When RuF2I2 in Cmmm, orthorhombic is calculated with DFT-LDA, the maximum local spin moment is 1.151 Bohr magnetons.